CaPtPdAl2 intermetallic (No. 129) by OFR2 → N(E) within ~0.4 eV of EF 0.482 states/eV per atom
Ag2Cu7Al3 intermetallic (No. 44) by PBEsol → N(E) within ~0.4 eV of EF 0.282 states/eV per atom, G_VRH 39.43 GPa, E_VRH 108.3 GPa, Poisson's ratio νH in the Hill approximation 0.373, longitudinal sound speed in the polycrystalline material 4.960 km/s, vt (polycrystal) 2.229 km/s
yttrium bismuth oxide Y2BiO2 (No. 139), chlorine substitutional on oxygen, substituted fraction x = 1/10 by v2-sregTM → N(E) within ~0.4 eV of EF 0.119 states/eV per atom
CoFe4B2Si (No. 69), gallium substitutional on boron, substituted fraction x = 1/8 by optPBE-vdW → N(E) within ~0.4 eV of EF 1.028 states/eV per atom, near-EF spin polarization -46.43 %, net spin magnetic moment per cell 30.09 Bohr magnetons, highest spin moment of any atom 1.792 Bohr magnetons
FeIr2Pt intermetallic (No. 119), manganese substitutional on iron, substituted fraction x = 1/8 by r²SCAN+rVV10 → N(E) within ~0.4 eV of EF 0.766 states/eV per atom, near-EF spin polarization -2.58 %, net spin magnetic moment per cell 29.4 Bohr magnetons, highest spin moment of any atom 3.818 Bohr magnetons
platinum zinc arsenide Pt5ZnAs (No. 123) by r²SCAN+rVV10 → N(E) within ~0.4 eV of EF 0.428 states/eV per atom
Pd6Ba2BAs (No. 12), neutral missing palladium atom, cell size N_atoms = 30 by LDA → N(E) within ~0.4 eV of EF 0.493 states/eV per atom
1T-tantalum(IV) sulfide (No. 164), ruthenium substitutional on tantalum, 11.1% Ru doping by TM → N(E) within ~0.4 eV of EF 0.390 states/eV per atom
C15 Pt2Yb by HSE06 → N(E) within ~0.4 eV of EF 0.537 states/eV per atom
TiVWSi6 (P2) by TM → N(E) within ~0.4 eV of EF 0.367 states/eV per atom
AlB2-type yttrium disilicide, magnesium substitutional on yttrium, substituted fraction x = 1/8 by HSE12+SOC → N(E) within ~0.4 eV of EF 0.429 states/eV per atom
barium titanium oxide BaTi4O6 (No. 123), neutral missing oxygen atom (6-fold site), cell size N_atoms = 33 by MGGAC → N(E) within ~0.4 eV of EF 0.434 states/eV per atom